formula	space group	system	theory	remark	energy difference ΔE relative to the ferromagnetically initialised solution [meV per Cr atom]
CrZn<sub>3</sub> intermetallic	I4/mmm, no. 139	spin-unpolarized	LDA	doubtful: it includes the strain energy of another functional's geometry	34.86
chromium gallium selenide (CrGaSe<sub>3</sub>)	P2<sub>1</sub>/m, no. 11	ferromagnetic (010) sheets with alternating magnetization	TM	doubtful: it includes the strain energy of another functional's geometry	-10.53
CrZr2NbN4	I-4m2	no spin	RPA@PBEsol	doubtful: it includes the strain energy of another functional's geometry	347.0
CrMgRbCsH<sub>6</sub>	P3m1, no. 156	ferromagnetic (10-10) sheets with alternating magnetization	HSEsol	doubtful: it includes the strain energy of another functional's geometry	-2.12
strontium chromium niobium oxide (Sr<sub>2</sub>CrNbO<sub>6</sub>)	C2/m, no. 12	spin-unpolarized	LDA+U	doubtful: it includes the strain energy of another functional's geometry	2861
CrCs<sub>2</sub>ClBr<sub>5</sub>	I4mm, no. 107	ferromagnetic (110) sheets with alternating magnetization	AM05	doubtful: it includes the strain energy of another functional's geometry	25.10
zirconium niobium chromium nitride (Zr<sub>2</sub>Nb<sub>3</sub>CrN<sub>6</sub>)	P3m1, no. 156	ferromagnetic (0001) sheets with alternating magnetization	HSE03	doubtful: it includes the strain energy of another functional's geometry	17.83
Cr2Pd3Pt5	Pm	spins alternating (001) planes	AM05	doubtful: it includes the strain energy of another functional's geometry	-161.8
cubic double perovskite TaCrSr<sub>2</sub>O<sub>6</sub>	-	spin-unpolarized	RPA@r2SCAN	-	1487
CrAu<sub>6</sub>In intermetallic	P4/mmm, no. 123	ferromagnetic (110) sheets with alternating magnetization	r2SCAN-L	doubtful: it includes the strain energy of another functional's geometry	8.77
barium chromium fluoride (BaCrF<sub>6</sub>)	R-3m, no. 166	ferromagnetic (0001) sheets with alternating magnetization	SOGGA	doubtful: it includes the strain energy of another functional's geometry	36.78
GaCrBr<sub>2</sub>F	P4/mmm, no. 123	ferromagnetic (110) sheets with alternating magnetization	r2SCAN	doubtful: it includes the strain energy of another functional's geometry	76.38